Calculated properties

Cr2Te2P, two-dimensional crystal
functional: GGA-PBEsol
remark: not the ground state
work function Φ: 4.8 eV

tungsten diselenide, two-dimensional crystal
functional: SCAN
work function Φ: 5.1 eV

TiSSe, two-dimensional crystal, +3% uniaxial strain in its plane, at right angles to a shortest lattice vector, other dimensions held
functional: RPBE
work function Φ: 5.3 eV

CoMoS2Se2, two-dimensional crystal, +3% uniaxial strain in its plane, at right angles to a shortest lattice vector
functional: GGA-PBEsol
work function Φ: 5.0 eV

MoReSe4, two-dimensional crystal
functional: GGA-PBE
work function Φ: 4.3 eV

Ti2Te3S, sheet, on the lattice of Mo2Te3S
functional: GGA-PBEsol
remark: doubtful
work function Φ: 4.8 eV

Ga2Se2Te, two-dimensional crystal
functional: GGA-PBE
work function Φ: 5.3 eV

lithium gallium telluride, two-dimensional crystal
functional: r2SCAN meta-GGA
remark: doubtful
work function Φ: 5.3 eV

H2FeO2, two-dimensional crystal, +1% biaxial strain in its plane
functional: DFT-LDA
work function Φ: 1.4 eV

CoVS2Br2, two-dimensional crystal
functional: HSEsol
remark: doubtful
work function Φ: 5.2 eV

TaS2, sheet
functional: optB88-vdW
work function Φ: 5.3 eV

AlInSeTe2, sheet, on the lattice of SbInSeTe2
functional: RPBE
remark: doubtful
work function Φ: 5.5 eV

ZrSnSe3Te, two-dimensional crystal, on the lattice of ZrTiSe3Te
functional: GGA-PBEsol
remark: doubtful
work function Φ: 4.9 eV

VPtS2Se2, sheet, on the lattice of SnPtS2Se2
functional: GGA-PBE
work function Φ: 5.7 eV

RuPd4AlI2, sheet
functional: GGA-PBEsol
work function Φ: 4.8 eV

tungsten ditelluride, two-dimensional crystal, +3% uniaxial strain in its plane, at right angles to a shortest lattice vector
functional: GGA-PBEsol
work function Φ: 4.4 eV